{"compound": "interstitial O near the interface of Al2O3 on cation-terminated In0.5Ga0.5As(001)", "system": "6.0 Å into the In0.5Ga0.5As from interface 2, the lower cation-terminated (001) face of In0.5Ga0.5As against Al2O3, bonded to 1 As + 1 Ga + 1 In at charge +2, bonded to 2 Ga + 2 In at charge -2", "method": "r²SCAN", "remark": "one site in one model; shallow levels aren't counted", "equilibrium defect charge state across the full band gap of In₀.₅Ga₀.₅As [e]": 0.00}